{"formula": "K2Se3", "sg": "Cmc21", "case": "-1% biaxial strain in the (010) plane", "xc": "DFT-LDA", "electron effective mass [m_e]": 0.58}
{"formula": "NaLuTi₂O₆", "sg": "#38", "case": "pressurized to 2.5 GPa", "xc": "AM05", "remark": "doubtful: the k-points may have missed a band edge, or a crossing of bands", "electron effective mass [m_e]": 1.71}
{"formula": "ZrSn3S8", "sg": "R-3m", "case": "-2% uniaxial strain along [0001]", "xc": "DFT (PBE)", "electron effective mass [m_e]": 0.47}
{"formula": "Sr₂ZrSnO₆", "sg": "#87", "xc": "r2SCAN meta-GGA", "electron effective mass [m_e]": 0.53}
{"formula": "Al4PSb3", "sg": "Pmm2", "case": "-1% biaxial strain in the (001) plane", "xc": "revPBE+D3", "electron effective mass [m_e]": 0.23}
{"formula": "YSc₂Ga₂N₅", "sg": "#44", "case": "uniaxially strained by +1.6% along [001], zero transverse strain", "xc": "r2SCAN+D3(BJ)", "electron effective mass [m_e]": 0.36}
{"formula": "Cu₂GaAlO₄", "sg": "#164", "xc": "LDA+U", "electron effective mass [m_e]": 0.51}
{"formula": "NaSbS₂", "sg": "#166", "xc": "mBJ", "electron effective mass [m_e]": 0.34}
{"formula": "LaYSc2O6", "sg": "P-3m1", "xc": "RPBE", "electron effective mass [m_e]": 0.98}
{"formula": "Ta₂O₅", "sg": "#65", "case": "-0.8% equibiaxial strain in (001)", "xc": "SCAN", "remark": "doubtful", "electron effective mass [m_e]": 0.41}
{"formula": "Al4GeSiS10", "sg": "Pmn21", "case": "+1.6% biaxial strain in the (001) plane, other dimensions held", "xc": "DFT (PBE)", "electron effective mass [m_e]": 0.30}
{"formula": "LaSb₅O₁₂", "sg": "#166", "case": "-1.2% equibiaxial strain in (0001)", "xc": "DFT (PBEsol)", "electron effective mass [m_e]": 1.18}
{"formula": "ZrSn3C4", "sg": "P-43m", "case": "+0.5% uniaxial strain along [001]", "xc": "DFT (PBEsol)", "electron effective mass [m_e]": 0.39}
{"formula": "P-AuBr", "case": "uniaxially strained by -2.25% along [100], zero transverse strain", "xc": "revPBE+D3(BJ)", "electron effective mass [m_e]": 0.61}
{"formula": "ZnCdB₄H₁₆", "sg": "#35", "xc": "DFT (PBEsol)", "electron effective mass [m_e]": 0.41}
{"formula": "La₃ReO₈", "sg": "#63", "xc": "DFT (PBEsol)", "remark": "doubtful", "electron effective mass [m_e]": 2.99}